Calculated properties

Iridium at the aluminum position (IrAl) in 2H-AlN (charge -1, spin 3/2, about C3v symmetry, nucleus: N with 3 Al at 1.84 Å and 1 Ir at 2.10 Å, 2.1 Å from the atom with the most spin) was studied in r2SCAN on HSE06 geometries, where its e²Qq/h (¹⁴N) equals 1.80 MHz and its spin density integrated over the atom's Voronoi cell equals 0.155 electrons.
Within r2SCAN on HSE06 geometries, a defect pair of boron at the gallium position and scandium at the gallium position (BGa–ScGa) in hexagonal GaN (charge +1, spin 1/2, about Cs symmetry, nucleus: N with 4 Ga at 1.93 to 1.96 Å, 2.98 Å from the atom with the most spin, mean of 2 alike) is found to have an e²Qq/h (¹⁴N) of 0.20 MHz and a spin density integrated over the atom's Voronoi cell of 0.053 electrons.
A defect pair of iron at the gallium position and nitrogen at the oxygen position (FeGa–NO) in beta-Ga2O3 in C2/m, #12 (charge +1, spin 5/2, on the Ga site with 6 O at a mean 2.00 Å and the O site with 3 Ga at a mean 1.87 Å, about Cs symmetry, nucleus: N with 1 O at 1.51 Å, 2 Ga at 1.96 Å and 1 Fe at 2.09 Å, part of the defect, 2.09 Å from the atom with the most spin) was studied in r2SCAN on HSE06 geometries, where its e²Qq/h (¹⁴N) equals 8.18 MHz and its spin density integrated over the atom's Voronoi cell equals 0.117 electrons.
A defect pair of nitrogen at the oxygen position and interstitial hydrogen (N_O–H_i) in HfO2 in Pca21, #29 (charge +1, spin 1/2, on the O site with 3 Hf at a mean 2.10 Å, about C1 symmetry, nucleus: N with 1 H at 1.02 Å and 3 Hf at 2.13 to 2.49 Å, part of the defect and with the most spin) was studied in PBEsol on HSE06 geometries (remark: this charge is never the stable one; the electron may be partly the host's own; the sign means little, as η is near 1), where its e²Qq/h (¹⁴N) equals -3.71 MHz.
Within PBEsol on HSE06 geometries, a defect pair of nitrogen at the oxygen position and nitrogen at the oxygen position (NO–NO) in InGaZnO4 in P2/m, #10 (Ga and Zn ordered in rows, charge +1, spin 1/2, on the O site with 2 Ga and 2 Zn at a mean 1.99 Å and the O site with 2 Ga and 2 Zn at a mean 1.99 Å, about C2h symmetry, nucleus: N with 1 N at 1.39 Å, 1 Ga at 1.85 Å and 2 Zn at 2.27 to 2.29 Å, part of the defect and with the most spin, mean of 2 alike) (remark: the sign means little, as η is near 1) is found to have an e²Qq/h (¹⁴N) of -2.98 MHz.
Ge on Si's site next to Si on N's site in beta-Si3N4 in P63/m (charge +2, spin 1/2, on the N site with 3 Si at a mean 1.74 Å, about Cs symmetry, nucleus: N with 3 Si at 1.72 to 1.74 Å, 3.99 Å from the atom with the most spin, mean of 2 alike) was studied in r2SCAN on HSE06 geometries, where its e²Qq/h (¹⁴N) equals -2.25 MHz and its spin density integrated over the atom's Voronoi cell equals 0.009 electrons.
Within r2SCAN on HSE06 geometries, N on O's site next to Na on Zn's site in wurtzite ZnO in P63mc (charge +2, spin 1, about C1 symmetry, nucleus: N with 1 O at 1.25 Å, 2 Zn at 2.08 to 2.10 Å and 1 Na at 2.77 Å, part of the defect and with the most spin) is found to have an e²Qq/h (¹⁴N) of 2.12 MHz and a spin density integrated over the atom's Voronoi cell of 1.129 electrons.
A defect pair of carbon at the boron position and sulfur at the nitrogen position (CB–SN) in zincblende BN (charge +1, spin 1/2, about C3v symmetry, nucleus: N with 4 B at 1.53 to 1.58 Å, 4.39 Å from the atom with the most spin, mean of 3 alike) was studied in PBEsol on HSE06 geometries (remark: the sign means little, as η is near 1), where its e²Qq/h (¹⁴N) equals 0.39 MHz.